Computed values

[hybrid DFT (HSE06)] Al8P5Sb3 [Amm2, orthorhombic]: mean atomic volume = 23.5 Å³/atom